r²SCAN+rVV10 gives amorphous Y2O3-doped SiO2 (8.1 mol% Y2O3) (remark: a learned potential made the glass; this method failed its lab check; its conductivities tend to be low) a kAF (T = 600 K) of 1.01 W m-1 K-1.
r²SCAN+rVV10 gives amorphous Si0.38C0.62 (mass density 2.324 g cm⁻³) (remark: a learned potential made the glass) a harmonic vibrational heat capacity per unit mass at 100 K of 0.192 J/(g K), a harmonic vibrational heat capacity per unit mass at 150 K of 0.367 J/(g K), a harmonic vibrational heat capacity per unit mass at 200 K of 0.529 J/(g K), a harmonic vibrational heat capacity per unit mass at 250 K of 0.668 J/(g K), a harmonic vibrational heat capacity per unit mass at 300 K of 0.782 J/(g K) and a harmonic vibrational heat capacity per unit mass at 400 K of 0.951 J/(g K).